{"compound": "AlF3 (aluminum fluoride)", "system": "recoiling F atom, 176-atom α-AlF3 supercell at 0 K, knock-on atom bonded to 2 Al, direction [0.76 0.24 -1 0.91], angle to nearest bond 28°, miss distance 0.7 Å at the F atom 5.0 Å ahead, single MD run after a 46.9 eV kick", "method": "PBEsol on r2SCAN geometries", "remark": "not checked against measurements", "excess potential energy ΔE_pot over the pristine lattice at the trajectory's highest-energy snapshot [eV]": 28.79}
{"compound": "rutile SnO2", "space_group": "P42/mnm", "system": "Cd on Sn's site, net spin 2 μB at charge 0 and 1 μB at charge -1", "method": "r2SCAN", "remark": "this method missed its lab check", "acceptor ionization energy (0/1-) [eV]": 0.39, "acceptor level (0/1-) below Ec [eV]": 1.39}